Simulation summary

Q: What does GGA-PBEsol give for Ga5AlAs5Sb (P3m1) (remark: doubtful)?
A: The G_Hill is 28.38 GPa, the Young's modulus (Voigt–Reuss–Hill average) is 74.35 GPa, the stiffness matrix element C11 is 100.4 GPa, the stiffness matrix element C12 is 60.06 GPa, the stiffness matrix element C13 is 31.71 GPa and the stiffness matrix element C33 is 139.8 GPa.

Q: What does GGA-PBEsol give for monoclinic ZnAl2Se2Te2 (#5)?
A: The G_Hill is 22.36 GPa and the Young's modulus (Voigt–Reuss–Hill average) is 56.12 GPa.

Task: estimate the vdW-DF-cx result for zinc blende CdTe.
Answer: G_Hill 12.11 GPa, Young's modulus (Voigt–Reuss–Hill average) 33.07 GPa, stiffness matrix element C11 50.29 GPa, stiffness matrix element C12 36.16 GPa, stiffness matrix element C44 17.38 GPa and νH 0.365
Measurements on it find a shear modulus of 14.2 GPa, a Young's modulus of 37 GPa (zincblende), a C11 of 53.3 GPa (cubic, single crystal, 300 K, ultrasonic or resonance frequency), a C12 of 37.4 GPa (293 K), a C44 of 20.4 GPa (cubic) and a Poisson's ratio of 0.4.

Task: estimate the GGA-PBEsol result for cubic Cu3Ni (#221).
Answer: G_Hill 60.86 GPa, Young's modulus (Voigt–Reuss–Hill average) 164.5 GPa, mixing energy relative to Ni and Cu in the Fm-3m structure 15.92 meV atom⁻¹, νH 0.351, longitudinal sound velocity vl (polycrystalline) 5.316 km s⁻¹ and shear sound speed (polycrystalline) 2.546 km s⁻¹

Q: What does SevenNet-0+D3(BJ) (machine-learned potential) give for rhombohedral InGa4P2As3 (#160)?
A: The G_Hill is 24.94 GPa, the Young's modulus (Voigt–Reuss–Hill average) is 66.53 GPa, the stiffness matrix element C11 is 101.0 GPa, the stiffness matrix element C12 is 49.91 GPa, the stiffness matrix element C13 is 45.00 GPa and the stiffness matrix element C33 is 118.9 GPa.

Task: estimate the GGA-PBE result for tetragonal In5P3As2 (#119).
Answer: G_Hill 28.41 GPa, Young's modulus (Voigt–Reuss–Hill average) 72.71 GPa, stiffness matrix element C11 99.07 GPa, stiffness matrix element C12 23.89 GPa, stiffness matrix element C13 42.36 GPa and stiffness matrix element C33 79.31 GPa

Q: What does PET-MAD-S 1.6 (machine-learned potential) give for ScIn3N4 (Pm-3m)?
A: The G_Hill is 112.7 GPa, the Young's modulus (Voigt–Reuss–Hill average) is 280.6 GPa, the mixing energy relative to InN and ScN in the Fm-3m structure is 55.61 meV atom⁻¹, the νH is 0.245, the longitudinal sound velocity vl (polycrystalline) is 6.653 km s⁻¹ and the shear sound speed (polycrystalline) is 3.868 km s⁻¹.

Task: estimate the GGA-PBEsol result for cubic Cs4I3Br (#221).
Answer: G_Hill 4.68 GPa, Young's modulus (Voigt–Reuss–Hill average) 12.22 GPa, mixing energy relative to CsI and CsBr in the Fm-3m structure 10.31 meV atom⁻¹, νH 0.306, longitudinal sound velocity vl (polycrystalline) 2.092 km s⁻¹ and shear sound speed (polycrystalline) 1.106 km s⁻¹

Task: estimate the PET-OMat-S (machine-learned potential) result for TiNbMn3Fe (Cmc21).
Answer: G_Hill 62.35 GPa, Young's modulus (Voigt–Reuss–Hill average) 167.2 GPa, highest Gamma-point phonon wavenumber of the calculated cell 329.1 1/cm and mixing energy relative to TiNbFe4 and TiNbMn4 in the P63mc structure 8.664 meV atom⁻¹

Q: What does GGA-PBE give for rhombohedral BaSrF4 (#166)?
A: The G_Hill is 25.94 GPa, the Young's modulus (Voigt–Reuss–Hill average) is 67.77 GPa, the stiffness matrix element C11 is 89.90 GPa, the stiffness matrix element C12 is 42.37 GPa and the stiffness matrix element C13 is 41.63 GPa.

Q: What does MACE-MPA-0 (machine-learned potential) give for rhombohedral ScIn3O6 (#155)?
A: The G_Hill is 64.65 GPa, the Young's modulus (Voigt–Reuss–Hill average) is 170.5 GPa, the stiffness matrix element C11 is 264.7 GPa, the stiffness matrix element C12 is 133.7 GPa, the stiffness matrix element C13 is 104.5 GPa and the stiffness matrix element C33 is 213.7 GPa.

Task: estimate the MACE-MPA-0 (machine-learned potential) result for Ag2In3 (P-3m1).
Answer: G_Hill 5.55 GPa, Young's modulus (Voigt–Reuss–Hill average) 15.99 GPa, stiffness matrix element C11 55.84 GPa, stiffness matrix element C12 45.74 GPa, stiffness matrix element C13 38.54 GPa and stiffness matrix element C33 54.57 GPa

Task: estimate the MACE-MPA-0 (machine-learned potential) result for Mn2Nb2O7 (C2/m) (remark: not the ground state).
Answer: G_Hill 25.94 GPa, Young's modulus (Voigt–Reuss–Hill average) 70.66 GPa, highest Gamma-point phonon wavenumber of the calculated cell 760.7 1/cm, νH 0.362, longitudinal sound velocity vl (polycrystalline) 5.373 km s⁻¹ and shear sound speed (polycrystalline) 2.501 km s⁻¹

Q: What does Tersoff (force field) give for zinc blende SiGe?
A: The G_Hill is 56.95 GPa, the Young's modulus (Voigt–Reuss–Hill average) is 140.1 GPa, the mixing energy relative to Si and Ge in the Fd-3m structure is 8.959 meV atom⁻¹, the νH is 0.230, the longitudinal sound velocity vl (polycrystalline) is 6.424 km s⁻¹ and the shear sound speed (polycrystalline) is 3.806 km s⁻¹.

Task: estimate the rVV10 result for ScSn2SbTe5 (P3m1) (remark: doubtful).
Answer: G_Hill 21.76 GPa, Young's modulus (Voigt–Reuss–Hill average) 54.96 GPa, stiffness matrix element C11 69.39 GPa, stiffness matrix element C12 21.55 GPa, stiffness matrix element C13 26.86 GPa and stiffness matrix element C33 58.82 GPa

Task: estimate the MEAM (force field) result for orthorhombic MnFe2Co2 (#71).
Answer: G_Hill 53.33 GPa, Young's modulus (Voigt–Reuss–Hill average) 145.9 GPa, νH 0.368, longitudinal sound velocity vl (polycrystalline) 5.590 km s⁻¹, shear sound speed (polycrystalline) 2.556 km s⁻¹ and elastic Debye temperature θD 379.2 K

Q: What does GGA-PBEsol give for CuAu-ordered AlGaN2?
A: The G_Hill is 112.1 GPa, the Young's modulus (Voigt–Reuss–Hill average) is 282.3 GPa, the mixing energy relative to GaN and AlN in the F-43m structure is 1.487 meV atom⁻¹, the νH is 0.259, the longitudinal sound velocity vl (polycrystalline) is 8.525 km s⁻¹ and the shear sound speed (polycrystalline) is 4.861 km s⁻¹.

Task: estimate the MACE-MPA-0 (machine-learned potential) result for Mg3TeSe2 (Cmc21).
Answer: G_Hill 16.02 GPa, Young's modulus (Voigt–Reuss–Hill average) 42.69 GPa, highest Gamma-point phonon wavenumber of the calculated cell 263.9 1/cm, mixing energy relative to MgTe and MgSe in the P63mc structure 5.729 meV atom⁻¹, νH 0.333 and longitudinal sound velocity vl (polycrystalline) 4.341 km s⁻¹

Q: What does MACE-MPA-0 (machine-learned potential) give for triclinic ScInSiGeO7 (#1)?
A: The G_Hill is 54.55 GPa, the Young's modulus (Voigt–Reuss–Hill average) is 144.7 GPa, the highest Gamma-point phonon wavenumber of the calculated cell is 1004 1/cm and the mixing energy relative to ScInSi2O7 and ScInGe2O7 in the C2 structure is 4.542 meV atom⁻¹.

Q: What does MACE-MPA-0 (machine-learned potential) give for antiperovskite Sr3PbO (Pm-3m)?
A: The G_Hill is 33.66 GPa, the Young's modulus (Voigt–Reuss–Hill average) is 80.70 GPa, the stiffness matrix element C11 is 81.31 GPa, the stiffness matrix element C12 is 26.30 GPa, the stiffness matrix element C44 is 38.53 GPa and the νH is 0.199.

Q: What does SevenNet-0 (machine-learned potential) give for monoclinic Nb3Co4Al5 (#6)?
A: The G_Hill is 47.60 GPa, the Young's modulus (Voigt–Reuss–Hill average) is 130.0 GPa and the highest Gamma-point phonon wavenumber of the calculated cell is 361.0 1/cm.

Q: What does DFT-LDA give for GeSb2Se4 (R3m)?
A: The G_Hill is 32.06 GPa, the Young's modulus (Voigt–Reuss–Hill average) is 78.98 GPa, the stiffness matrix element C11 is 105.4 GPa, the stiffness matrix element C12 is 28.72 GPa and the stiffness matrix element C13 is 31.11 GPa.

Task: estimate the PET-OMat-S (machine-learned potential) result for monoclinic FeNiSi2 (#4).
Answer: G_Hill 109.6 GPa, Young's modulus (Voigt–Reuss–Hill average) 279.4 GPa, νH 0.274, longitudinal sound velocity vl (polycrystalline) 7.410 km s⁻¹, shear sound speed (polycrystalline) 4.133 km s⁻¹ and elastic Debye temperature θD 615.3 K

Task: estimate the GGA-PBEsol result for orthorhombic In2PAs (#31).
Answer: G_Hill 28.59 GPa and Young's modulus (Voigt–Reuss–Hill average) 73.69 GPa

Task: estimate the PET-MAD-S 1.6 (machine-learned potential) result for In6Al2As5PSb2 (Imm2).
Answer: G_Hill 25.70 GPa, Young's modulus (Voigt–Reuss–Hill average) 66.70 GPa, highest Gamma-point phonon wavenumber of the calculated cell 339.2 1/cm, mixing energy relative to In3AlP3Sb and In3AlAs3Sb in the Amm2 structure 0.551 meV atom⁻¹, νH 0.298 and calculated Vickers hardness (empirical relation) 3.880 GPa

Task: estimate the SevenNet-0 (machine-learned potential) result for rock salt ScN (#225).
Answer: G_Hill 100.2 GPa, Young's modulus (Voigt–Reuss–Hill average) 253.3 GPa, stiffness matrix element C11 297.8 GPa, stiffness matrix element C12 119.1 GPa, stiffness matrix element C44 108.2 GPa and νH 0.264

Task: estimate the MACE-MPA-0 (machine-learned potential) result for tetragonal LuTiN2 (#123).
Answer: G_Hill 158.8 GPa, Young's modulus (Voigt–Reuss–Hill average) 388.3 GPa, stiffness matrix element C11 429.0 GPa, stiffness matrix element C12 160.4 GPa, stiffness matrix element C13 113.8 GPa and stiffness matrix element C33 462.9 GPa

Q: What does PET-MAD-S 1.6 (machine-learned potential) give for orthorhombic Nb2AsP (#44)?
A: The G_Hill is 92.85 GPa, the Young's modulus (Voigt–Reuss–Hill average) is 234.1 GPa, the νH is 0.261, the longitudinal sound velocity vl (polycrystalline) is 6.300 km s⁻¹, the shear sound speed (polycrystalline) is 3.585 km s⁻¹ and the elastic Debye temperature θD is 463.6 K.

Q: What does PET-OMat-S (machine-learned potential) give for CoNiCu2Al6 (P3m1)?
A: The G_Hill is 77.02 GPa, the Young's modulus (Voigt–Reuss–Hill average) is 190.0 GPa, the stiffness matrix element C11 is 216.8 GPa, the stiffness matrix element C12 is 79.82 GPa, the stiffness matrix element C13 is 51.87 GPa and the stiffness matrix element C33 is 268.4 GPa.

Q: What does SevenNet-0 (machine-learned potential) give for tetragonal RuCoSi2 (#123)?
A: The G_Hill is 43.45 GPa, the Young's modulus (Voigt–Reuss–Hill average) is 121.8 GPa, the stiffness matrix element C11 is 238.9 GPa, the stiffness matrix element C12 is 164.6 GPa, the stiffness matrix element C13 is 187.9 GPa and the stiffness matrix element C33 is 349.1 GPa.

Q: What does PET-MAD-S 1.6 (machine-learned potential) give for monoclinic TaNb3AsP3 (#8)?
A: The G_Hill is 97.35 GPa, the Young's modulus (Voigt–Reuss–Hill average) is 244.3 GPa, the νH is 0.255, the longitudinal sound velocity vl (polycrystalline) is 6.088 km s⁻¹, the shear sound speed (polycrystalline) is 3.492 km s⁻¹ and the elastic Debye temperature θD is 455.4 K.

Task: estimate the PBEsol+D3(BJ) result for tetragonal Na2Li4CdCl8 (#139).
Answer: G_Hill 19.61 GPa, Young's modulus (Voigt–Reuss–Hill average) 48.37 GPa, highest Gamma-point phonon wavenumber of the calculated cell 361.2 1/cm, νH 0.233, longitudinal sound velocity vl (polycrystalline) 4.538 km s⁻¹ and shear sound speed (polycrystalline) 2.677 km s⁻¹